HSE06 hybrid DFT run on orthorhombic germanium selenide, Zn interstitial (Zn(i)), chemical potentials referenced to the elemental phases (remark: a lower state may be missing; not checked against measurements) finished: E_form (EF at midgap) = 0.91 eV, defect charge state q (EF at midgap) = 2 e, formation energy at the VBM for charge state +2 = -0.45 eV, formation energy at the VBM for charge state 0 = 0.96 eV
r2SCAN+rVV10 run on aniline adsorbed on bare MgO(100), coverage 0.71 per nm², intact finished: binding energy to the surface (negative if bound) = -0.95 eV
DFT (PBEsol) run on antipolar Pbca-Hf0.5Zr0.5O2 with 6.25% of the host cations replaced by yttrium and 1.56% of the oxygen sites left vacant to compensate, coherent with the (001) plane of the polar phase at +2% biaxial strain, in its own most stable orientation, one SQS supercell (Hf15Zr15Y2O63) (remark: not checked against measurements) finished: shortest axis of the pseudocubic unit cell = 4.948 Å, length of the middle pseudocubic axis = 5.151 Å, longest pseudocubic axis = 5.358 Å
r2SCAN+rVV10//rev-vdW-DF2 run on reaction Mo(C6H6)(CO)3(g) + 3/2 H2O2(g) → Mo(s) + C6H6(g) + 3 CO2(g) + 3/2 H2(g) (remark: this method missed its lab check, putting depositions too far uphill) finished: ZPE-uncorrected reaction energy (electronic energies only) = -5.22 eV, reaction free energy at 200 °C with each gas at 1 bar = -7.13 eV, reaction free energy at 300 °C with each gas at 1 bar = -7.47 eV, reaction free energy at 400 °C with each gas at 1 bar = -7.81 eV
scalar-relativistic r2SCAN run on an isolated pair of neutral Sr and W atoms, lowest electronic state found, the interaction energy over the bare nuclei's repulsion (remark: not checked against measurements; lacks spin-orbit coupling, which matters here) finished: ratio of the interatomic potential to the unscreened nuclear Coulomb repulsion at 1.1 Å = 0.00391, ratio of the interatomic potential to the unscreened nuclear Coulomb repulsion at 1.2 Å = 0.00275, ratio of the interatomic potential to the unscreened nuclear Coulomb repulsion at 1.3 Å = 0.00195, ratio of the interatomic potential to the unscreened nuclear Coulomb repulsion at 1.4 Å = 0.00137, ratio of the interatomic potential to the unscreened nuclear Coulomb repulsion at 1.5 Å = 0.000943, ratio of the interatomic potential to the unscreened nuclear Coulomb repulsion at 1.6 Å = 0.000639
TASK run on an O vacancy with added N near the interface of amorphous HfO2 on amorphous In2O3, 1.3 Å into the amorphous In2O3 from interface 1 (remark: one site in one model; shallow levels aren't counted; includes a wider rearrangement of the stack) finished: stable charge state at the VBM of amorphous In2O3 = 4 e, defect charge state with the Fermi level at the conduction band edge of amorphous In2O3 = -1 e
ωB97M-V//PBE0-D3(BJ) run on gas-phase reaction GaH2(SiMe3) → GaH2 + SiMe3 (remark: not checked against measurements) finished: bond dissociation enthalpy (BDE) at 298 K = 289.1 kJ mol⁻¹, ΔrG (298 K, 1 bar) = 246 kJ mol⁻¹, ΔrG (500 K, 1 bar) = 215 kJ mol⁻¹, ΔrG (700 K, 1 bar) = 185 kJ mol⁻¹
r2SCAN+rVV10 run on clean (110) surface of RuAl, O atom (bonded to H and C, and to Ru of the surface) of intact adsorbed MeOH, θ = 1.00 nm⁻² finished: bond length d(O-H) = 0.96 Å, bond length d(O-C) = 1.44 Å, O(adsorbate)-Ru(surface) bond distance = 2.26 Å, height z (z = 0 at the top heavy atom of the adsorbate-free surface) = 2.4 Å
HSE06 on r2SCAN+rVV10 geometries run on Zr-for-Hf substitution at the (100)-plane 180° ferroelectric domain wall in o-phase (Pca2_1) Hf0.5Zr0.5O2, tetragonal pattern unchanged across the wall, polar layers unshifted, cations ordered in alternating planes ⊥ c, charge q = 0, defect position (0, 0, 0) in nonpolar parent-cell coordinates, wall area 51 Å²/defect (remark: not checked against measurements; the fixed cell favours places midway through a step) finished: defect binding energy at the domain wall, where positive values favor binding = 0.005 eV
r2SCAN + transition-state theory run on H interstitial defect in a low-density amorphous InGaZnO4 network (5.24 g cm⁻³), structure 3, 168 atoms per cell (remark: a learned potential made the glass; the activation energy is too high, to judge by measurements) finished: lg(D / cm² s⁻¹) at 100 °C, Fermi level at EC, with trapping at charge -1 = -16.2, lg(D / cm² s⁻¹) at 200 °C, Fermi level at EC, with trapping at charge -1 = -13.5, lg(D / cm² s⁻¹) at 300 °C, Fermi level at EC, with trapping at charge -1 = -11.7, lg(D / cm² s⁻¹) at 400 °C, Fermi level at EC, with trapping at charge -1 = -10.4
ωB97M-V//r2SCAN+rVV10 run on hydrogen-covered Al0.25Ga0.75N(0001), reaction H* + H* → H2(g) (recombinative desorption) at two neighbouring top atoms (Ga-H and Ga-H), H coverage of 3/4 monolayer, surface supercell of 1.04 nm² (remark: not checked against measurements; one random arrangement of the alloy) finished: overall reaction energy, products separated = 2.70 eV, ΔEr to the adsorbed product state, prior to desorption = 2.42 eV, product desorption energy = 0.28 eV
B2GP-PLYP-D3(BJ)//ωB97X-D3(BJ) run on gaseous ZnMe(NCO), name: (isocyanato)(methyl)zinc (remark: not checked against measurements) finished: vertical ionization energy = 10.57 eV, IP_ad = 10.33 eV, adiabatic electron affinity = 0.22 eV, vertical electron detachment energy of the anion = 1.30 eV
r2SCAN+rVV10 run on NH3 adsorbed on bare TiN(111), ending in Ti, coverage 1.08 per nm², intact (remark: this method missed its lab check; the slab's magnetism is unchecked; the slab's magnetism is probably much exaggerated) finished: binding energy to the surface (negative if bound) = -1.20 eV
rev-vdW-DF2 run on SiCl3CH3* on the Si-terminated RhSi(011) surface (MnP structure type, axes b < a < c) finished: C–H bond length in the adsorbate = 1.10 Å, C–Si bond length in the adsorbate = 1.84 Å, maximum Si–Cl bond distance in the adsorbate = 2.07 Å
transition-state theory on r2SCAN+rVV10 run on BPSG with an atomic ratio B:P:Si = 3:2:14 (modeled as Si28B6P4O75), reaction P=O + NH3 → P(NH2)-OH of one molecule with one P=O bond, at one 1.45 Å bond picked for a low transition state, with the attacked P bonded to O at 1.45, O at 1.56, O at 1.57 and O at 1.58 Å, and the double bond's O to P at 1.45 Å, the 2nd of 2 such (remark: not checked against measurements; the glass is a bond-switching model; no tunnelling or back reaction) finished: log₁₀ A (pre-exponential factor A in s⁻¹, with zero-point correction, 25 °C) = 12.9, log10 of the first-order rate constant in s⁻¹ at 400 °C for a molecule adjacent to the bond = 1.3, log10(r/s⁻¹) for the per-bond rate r at 400 °C and an equilibrium gas pressure of 1 bar = -2.1, log₁₀ A (pre-exponential factor A in s⁻¹, with zero-point correction, 400 °C) = 11.9, log10 of the first-order rate constant in s⁻¹ at 900 °C for a molecule adjacent to the bond = 5.5, log10(r/s⁻¹) for the per-bond rate r at 900 °C and an equilibrium gas pressure of 1 bar = 1.2
HSE06 hybrid DFT run on interstitial H near the Si0.5Ge0.5/Si(001) heterointerface, Si0.5Ge0.5 coherent with the Si substrate, 0.0 Å into the Si from interface 1, bonded to 1 Ge + 1 Si at charge +1, bonded to 1 Si at charge -1 (remark: one site in one model; a metastable level; this method missed its lab check; includes rebonding) finished: position of the vertical +1 → 0 level above the top of the valence band of Si0.5Ge0.5 = 0.53 eV, ionic relaxation energy in charge state 0 after a vertical transition from charge state +1 = 0.08 eV, position of the vertical 0 → +1 level above the top of the valence band of Si0.5Ge0.5 = 0.40 eV, ionic relaxation energy in charge state +1 after a vertical transition from charge state 0 = 0.06 eV, ΔQ (+1/0) = 8.6 amu^½ Å
DFT (PBEsol) run on Σ7 (111) twist grain boundary in diamond-cubic C (remark: from thin grains and few k-points, so it can be tenths of an eV off) finished: highest occupied level relative to the bulk valence band maximum = -0.08 eV, lowest unoccupied level minus the bulk CBM = 0.23 eV
r2SCAN + Boltzmann transport run on Pt2Al3 (P-3m1) (remark: this method missed its lab check) finished: phonon-limited electrical resistivity along a at 673 K = 12.4 micro-ohm cm, ρc(673 K), phonon-limited = 22.7 micro-ohm cm, phonon-limited electrical resistivity at 673 K, averaged over directions = 14.6 micro-ohm cm
G0W0 from r2SCAN + r2SCAN relaxation energies run on disilicon dinitride oxide (Cmc2_1, no. 36), substitutional Sb impurity at the Si site (SbSi) (remark: an unsure finite-size correction; the host's gap may be too narrow; not converged with the cell's size; not checked against measurements) finished: E(−1/−3) - E_VBM = 6.30 eV
scalar-relativistic LDA run on Mo–Ag pair (neutral atoms, isolated), most stable electronic state found within the spin-unrestricted approach (remark: unlike r2SCAN's) finished: twice the total spin projection (2S_z) at 0.3 Å = 1, twice the total spin projection (2S_z) at 1.2 Å = 1, twice the total spin projection (2S_z) at 1.3 Å = 1, twice the total spin projection (2S_z) at 1.4 Å = 1
DFT (PBEsol) run on t-phase Hf0.5Zr0.5O2 (space group P42/nmc), coherent with the (001) plane of the polar phase at -1% biaxial strain, in its own most stable orientation, one SQS supercell (Hf16Zr16O64) (remark: the same calculation in r2SCAN+rVV10 missed its lab check) finished: total energy difference with respect to the Pca2_1 ferroelectric film = 50.4 meV per formula unit
r2SCAN+rVV10 run on clean tungsten (110) surface, reaction HfCl4 → HfCl3* + Cl* at a full inhibitor layer of butanoic acid (bound by nPrCOOH → C4H7O* + O* + ½ H2; 4.0 per nm²), less one molecule per cell,, 1.48 nm² supercell (remark: not checked against measurements; the inhibitors move aside, over an unknown barrier) finished: reaction energy from the separated reactants to the adsorbed products = -2.45 eV
r2SCAN+rVV10 run on 2D heterojunction of monolayer WS2 and polar α-In2Se3-structured monolayer Al2Se3, 2×2 on √3×√3 cells, rotated by 30°, the polar layer strained to fit (remark: not checked against measurements) finished: biaxial strain of the α-In2Se3-type Al2Se3 layer = -2.24 %, magnitude of the electrostatic potential step across a lone α-In2Se3-type Al2Se3 layer on this lattice = 2.013 V, biaxial strain ε applied to the WS2 layer = 0.00 %
B2GP-PLYP-D3(BJ)//ωB97X-D3(BJ) run on gas-phase dissociation InHMeCl → InHMe + Cl (remark: not checked against measurements) finished: BDE(0 K) = 4.24 eV